First-principles data

Formula	Space group	System	Method	Computed energy gap [eV]
Ba6Mg2In(110) surface	Fmmm	11.2 Å film	DFT-PBEsol	0.00
Cs2AgCoCl6	P-3m1	-	mTASK	1.52
Ti5VGa6(001) surface	Immm	17.5 Å film	DFT-HSE06	0.00
Mg2Pd2In3	C2/m	-	MS1	0.00